{"formula": "Ge2SeTe", "sg": "Pmc21, No. 26", "case": "sheet, number of layers: 3", "xc": "HSE", "remark": "doubtful: the cells may differ in a second way, such as a distortion that only some of them made, so their differences needn't come from the stated change", "calculated E_g [eV]": 0.62}
{"formula": "ScAu3 (100)", "sg": "Pmmn, No. 59", "case": "9.6 Å thick film", "xc": "HSE03", "calculated E_g [eV]": 0.00}
{"formula": "Mo2SeTe3", "sg": "C2/m, No. 12", "case": "sheet, number of layers: 2", "xc": "HSE", "calculated E_g [eV]": 1.47}
{"formula": "La3Bi2Se", "sg": "P-3m1", "xc": "HSE", "calculated E_g [eV]": 0.00}
{"formula": "YPd2Ge2 (100)", "sg": "I4/mmm, No. 139", "case": "8.4 Å thick film", "xc": "HSE", "calculated E_g [eV]": 0.00}
{"formula": "BeZnTe2", "sg": "Cm", "xc": "HSE", "calculated E_g [eV]": 2.56}
{"formula": "PdPbF6", "sg": "R-3m", "xc": "r²SCAN", "calculated E_g [eV]": 1.86}
{"formula": "Hf6CN2 (11-20)", "sg": "P-31m, No. 162", "case": "8.3 Å thick film", "xc": "HSE", "calculated E_g [eV]": 0.00}
{"formula": "Ca2BiAs", "sg": "P4/mmm", "case": "(110) surface, 12.5 Å film", "xc": "HSE", "calculated E_g [eV]": 0.00}
{"formula": "Y3Pd2", "sg": "P4/mbm, No. 127", "xc": "optB88-vdW", "calculated E_g [eV]": 0.00}
{"formula": "Pd2In3", "case": "(100) film, thickness ≈ 11 Å, Tl substituted for the outermost In", "xc": "vdW-DF3-opt1", "calculated E_g [eV]": 0.00}
{"formula": "BiGaO3", "sg": "Pmc21", "xc": "HSE", "calculated E_g [eV]": 3.66}
{"formula": "Ba2CaS3", "sg": "Immm, No. 71", "xc": "HSE", "calculated E_g [eV]": 3.15}
{"formula": "La2OSe2", "sg": "Cmcm, No. 63", "xc": "r²SCAN", "calculated E_g [eV]": 1.18}
{"formula": "ScMnFe2C", "sg": "P4/mmm, No. 123", "xc": "HSE", "calculated E_g [eV]": 0.00}
{"formula": "Mn7As3P", "sg": "Amm2, No. 38", "xc": "r²SCAN", "calculated E_g [eV]": 0.00}